Simulation summary

DFT (r2SCAN) gives Ir_Al at the unstable stacking fault along the 1/6[11-2] slip path on (111) in aluminum in Fm-3m, no. 225 a distance from Ir to its nearest atom (on the site nearest the fault plane) of 2.632 Å, a distance from Ir to its nearest atom (far from the fault) of 2.749 Å and a relaxation volume (far from the fault) of -7.3 Å³. DFT (r2SCAN) predicts that an extra Ir atom in hydrogenated amorphous silicon nitride (SiN:H) with 20% H (charge -1, mean over cells' lowest sites) (remark: this method missed its lab check; the glass is a bond-switching model) has a distance from Ir to its nearest atom of 1.58 Å. DFT-PBEsol predicts that substitutional Ir (Cu site) at the 1/2⟨110⟩ dislocation of 60° character in copper in Fm-3m, no. 225 (1/2⟨110⟩(111) slip system, dislocation line along ⟨110⟩, one defect every 7.6 Å along the dislocation) has a distance from Ir to its nearest atom (at the core) of 2.5 Å, a Löwdin charge of Ir (at the core) of -0.47 e, a distance of its best site from the core's centre of 3.5 Å and an excess Voronoi volume of its best site in the clean core of 5.9 %.